Calculated properties

PET-OMAD-S (machine-learned potential) run on Ti4ZrV3C4 (R3m) finished: G_Hill = 55.82 GPa, Young's modulus (Voigt–Reuss–Hill average) = 149.2 GPa, elastic stiffness c11 = 245.8 GPa, elastic stiffness c12 = 108.0 GPa, elastic stiffness c13 = 94.52 GPa, elastic stiffness c33 = 287.8 GPa
HSE06 run on CaZn3SeTe3 (R3m), under biaxial strain of +1.6% in the (0001) plane, other dimensions fixed finished: calculated lowest direct band-gap energy E_dir = 2.124 eV